Crystal & Symmetry & System & Theory & Remark & Result & measured \\
\hline
Pt$_2$CuAl & P4/mmm, No. 123 & Cd substituting for Al, 1 out of 8 & BEEF-vdW & - & electronic DOS in a window of about ±0.4 eV centered on the Fermi energy 0.246 states/eV per atom & - \\
AcOCl & P4/nmm & (100) surface, 8.4 Å film & DFT-PBEsol & - & electron affinity 1.43 eV & - \\
CoNi5Al9 & R3 & - & DFT (r2SCAN) & - & electronic DOS in a window of about ±0.4 eV centered on the Fermi energy 0.326 states/eV per atom; ΔH$_{mix}$ relative to Co$_2$Al$_3$ (P$\bar{3}$m1) and Ni$_2$Al$_3$ (P$\bar{3}$m1) -5.831 meV atom⁻¹ & - \\
VGaO3 & Cmcm & (010) surface, 12.1 Å film & DFT (r2SCAN) & not the ground state; doubtful: the cells may be in different spin or electronic states, so their differences needn't come from the stated change & E$_{surf}$ 1.08 J m-2 & - \\
Sc$_3$AsTe & P2$_1$/m, No. 11 & - & r²SCAN+SOC & - & electronic DOS in a window of about ±0.4 eV centered on the Fermi energy 0.749 states/eV per atom & - \\
CaHF & F$\bar{4}$3m, No. 216 & - & RPA@r²SCAN & - & ΔH$_{mix}$ relative to CaF$_2$ (Fm$\bar{3}$m) and CaH$_2$ (Fm$\bar{3}$m) 11.29 meV atom⁻¹ & - \\
Ti$_7$FeIn$_4$N$_4$ & P$\bar{3}$m1, No. 164 & middle dopant–dopant configuration & DFT-PBEsol & - & electronic DOS in a window of about ±0.4 eV centered on the Fermi energy 0.576 states/eV per atom; spin polarization P close to the Fermi level -20.20 %; total spin moment m$_s$ of the cell 4.288 μ_B; highest spin magnetic moment among all atomic sites 1.971 μ_B & - \\
WZnAl$_2$ & I4/mmm, No. 139 & Ga substituting for Al, 1 out of 18 & DFT (r2SCAN) & - & a-axis lattice constant 3.763 Å; cell length c 8.238 Å; average distance from the dopant site to its 12 nearest neighbors 2.752 Å; per-atom volume change ΔV/V$_0$ -0.035 % & - \\
HfZrSn2S8 & P2/m & - & r²SCAN+D3(BJ) & - & a-axis lattice constant 6.386 Å; lattice constant b 3.641 Å; cell length c 11.81 Å; density 4.618 g/cm^3; ⟨d$_{NN}$⟩ 2.547 Å; conventional-cell β 91.39 deg & - \\
CuBiSF$_2$ & Cmcm, No. 63 & - & DFT-PBEsol & - & lowest optical-branch frequency at the BZ center (negative for an imaginary mode) 34.86 cm-1 & - \\
La8Ge5Bi & I-4 & neutral Ge vacancy (site 1 of 2), 28-atom cell, from the pure elements & hybrid DFT (HSE06) & doubtful: it includes the strain energy of another functional's geometry & energy of formation 3.00 eV & - \\
CaTiO3 & Imma & As substituting for O (4-fold site), 1 in 24 & hybrid DFT (HSE06) & - & calculated max. energy gap near E$_F$ 1.484 eV; calculated energy gap between occupied and unoccupied states 1.484 eV; total spin moment m$_s$ of the cell 1 μ_B; highest spin magnetic moment among all atomic sites 0.386 μ_B & undoped CaTiO3 (perovskite): band gap = 3.5 eV (approximate value) \\
AgIn$_3$Sb$_2$Te$_2$ & P$\bar{4}$m2, No. 115 & neutral Sb-on-Ag antisite defect, 32-atom supercell, elemental reference states & r²SCAN+D3(BJ)+SOC & doubtful: it includes the strain energy of another functional's geometry & energy of formation 1.99 eV & - \\
CaMg6Zn6 & P6/mmm & (10-11) surface, 8.4 Å film & r²SCAN+D3(BJ)-ATM & - & E$_{surf}$ 1.05 J m-2 & - \\
CuZnCr$_4$S$_8$ & I$\bar{4}$m2, No. 119 & neutral Cu-on-Cr antisite defect, 28-atom supercell, elemental reference states & BLYP & doubtful: it includes the strain energy of another functional's geometry & energy of formation 2.52 eV & - \\
ScHfZn$_2$ (110) & Fm$\bar{3}$m, No. 225 & thickness t = 6.9 Å & DFT (r2SCAN) & - & electronic DOS in a window of about ±0.2 eV centered on the Fermi energy 0.919 states/eV per atom & - \\
Ti$_2$NbAl$_3$ & P$\bar{3}$m1, No. 164 & - & mBEEF & - & electronic DOS in a window of about ±0.4 eV centered on the Fermi energy 0.640 states/eV per atom & - \\
HfFePtAl (110) & F$\bar{4}$3m, No. 216 & thickness t = 10.9 Å & hybrid DFT (HSE06) & - & calculated energy band gap 0.00 eV & - \\
Nb2Al3 & C2/m & (110) surface, 9.7 Å film & DFT (r2SCAN) & - & work function φ 3.63 eV & - \\
Cd$_2$SSe & R3m, No. 160 & - & hybrid DFT (HSE06) & - & calculated energy band gap 1.66 eV & - \\
WPt$_4$ & C2/m, No. 12 & Cu substituting for Pt, 1 out of 24 & DFT (r2SCAN) & - & electronic DOS in a window of about ±0.4 eV centered on the Fermi energy 0.713 states/eV per atom & - \\
La$_5$NO$_2$S$_4$ & P$\bar{1}$, No. 2 & Si substituting for N, 1 out of 4 & r²SCAN+D3(BJ)-ATM & - & calculated max. energy gap near E$_F$ 0.697 eV; calculated energy gap between occupied and unoccupied states 0.477 eV & - \\
Zn$_4$STe$_3$ & Amm2, No. 38 & neutral vacant S site, 32-atom supercell, elemental reference states & MS1 & doubtful: it includes the strain energy of another functional's geometry & energy of formation 3.53 eV & - \\
NbRhCoGa & I$\bar{4}$m2, No. 119 & - & hybrid DFT (HSE06) & - & electronic DOS in a window of about ±0.4 eV centered on the Fermi energy 0.163 states/eV per atom; Hill-averaged shear modulus G$_H$ 95.85 GPa; E$_{VRH}$ 252.3 GPa; c$_{11}$ 297.2 GPa; c$_{12}$ 196.9 GPa; c$_{13}$ 176.2 GPa & - \\